Pb2TiO4 (P42/mbc) / vdW-DF3-opt2 / crystal density 7.67 g/cm³ / energy above the lowest-energy combination of other phases 39 meV/atom
trigonal SiC (P-3m1, no. 164), non-spin-polarized / DFT-r2SCAN / crystal density 3.19 g/cm³ / atomization energy per atom 6.37 eV atom⁻¹ [expt.: SiC (phase not stated): cohesive energy 1185 kJ/mol; SiC (α, P63mc): density 3.18 g/cm³ (single crystal, whisker)]
trigonal Y2ThO4ClF (P-3m1, no. 164) / r2SCAN+rVV10 / crystal density 6.19 g/cm³ / energy above the lowest-energy combination of other phases 64 meV/atom / atomization energy per atom 7.13 eV atom⁻¹
tetragonal Ca10NiCr9O40 (I-4m2, no. 119) / r2SCAN+U / crystal density 3.18 g/cm³ / energy above the lowest-energy combination of other phases 58 meV/atom
orthorhombic InGaSb2 (Pmc21, no. 26) / r2SCAN+rVV10 / crystal density 5.65 g/cm³ / energy above the lowest-energy combination of other phases 22 meV/atom / atomization energy per atom 3.00 eV atom⁻¹
BaW3N6 (P-62m) / DFT-r2SCAN / crystal density 8.60 g/cm³ / energy above the lowest-energy combination of other phases 261 meV/atom / atomization energy per atom 5.90 eV atom⁻¹ / Fermi-level density of states 0.60 per eV per atom
monoclinic Ba6Al12O23(O2) (C2, no. 5) / DFT-r2SCAN / crystal density 4.04 g/cm³ / energy above the lowest-energy combination of other phases 25 meV/atom / atomization energy per atom 6.16 eV atom⁻¹
CsMn3WSi8O24 (P2) / DFT-r2SCAN / crystal density 3.51 g/cm³ / energy above the lowest-energy combination of other phases 47 meV/atom / atomization energy per atom 6.04 eV atom⁻¹